Computed values

Q: What does HSE give for Hf2Si4TaW4Zr [Amm2, no. 38] (superlattice with 1/1 periodicity)?
A: The mean atomic volume is 15.9 Å3/atom.

Q: What does HSE give for BaEuGeSi3Zn4 [Amm2, no. 38] (superlattice with 1/1 periodicity)?
A: The calculated energy band gap is 0.00 eV.

Task: estimate the r²SCAN result for TiPdSi [Pnma].
Answer: formation energy per atom -0.88 eV/atom

Q: What does revTPSS give for TaTi [P-3m1, no. 164] (superlattice with 4/4 periodicity)?
A: The DOS within ~0.4 eV of EF is 1.374 states/eV per atom.

Q: What does HSE give for InN [P42/mnm, no. 136]?
A: The calculated energy band gap is 0.85 eV.
As measured, InN (P63mc) has a band gap of 0.7 eV (300 K, direct).

Task: estimate the DFT-LDA result for Co2Mn2PbSnZr2 [P-4m2, no. 115] (superlattice with 1/1 periodicity) (remark: not the ground state; doubtful: the cells may be in different spin or electronic states, so their differences needn't come from the stated change).
Answer: magnetization M 0.77 μB per atom

Task: estimate the r²SCAN-L result for CSiZr3 [Cmcm, no. 63].
Answer: DOS within ~0.4 eV of EF 0.616 states/eV per atom

Q: What does r²SCAN give for wolframite-type MnMoO4 (remark: not the ground state; doubtful)?
A: The calculated energy band gap is 0.63 eV.

Task: estimate the GGA-PBEsol result for Co3Ga4Mn [P4/mmm, no. 123].
Answer: length of lattice vector a 2.790 Å, c-axis lattice parameter 12.12 Å, volumetric mass density 8.991 g/cm3, ⟨dNN⟩ 2.471 Å and mean separation ⟨d⟩ between gallium and its 8 closest neighbors 2.488 Å

Task: estimate the HSE result for La2N2Ni2SiSn [P21/m, no. 11] (superlattice with 2/2 periodicity).
Answer: calculated energy band gap 0.00 eV

Task: estimate the rev-vdW-DF2 result for Pt2S2SeTe [P3m1, no. 156] (superlattice with 2/2 periodicity).
Answer: DOS within ~0.4 eV of EF 0.285 states/eV per atom

Task: estimate the HSE result for Cd2N3Ta [Cmc21, no. 36].
Answer: electron effective mass 0.53 m_0

Q: What does GGA-PBEsol give for Al3CuPt4 [Pmmm, no. 47]?
A: The mean atomic volume is 14.0 Å3/atom.

Q: What does r²SCAN give for fluorite-type In2Pt?
A: The volumetric mass density is 10.70 g/cm3, the ⟨dNN⟩ is 2.777 Å, the length of lattice vector a is 6.413 Å and the mean separation ⟨d⟩ between platinum and its 8 closest neighbors is 2.777 Å.
When In2Pt (Fm-3m) is measured, the density is 10.94 g/cm³ (damiaoite, given as specific gravity) and a = 6.36 Å (CaF2 type).

Q: What does LDA (VWN) give for NiAuSn4 [P4/mmm]?
A: The DOS within ~0.4 eV of EF is 0.467 states/eV per atom.

Task: estimate the MACE-MPA-0 (machine-learned potential) result for Ca2GePd4Si2Sn [P4mm, no. 99] (superlattice with 2/2 periodicity).
Answer: formation energy per atom -0.74 eV/atom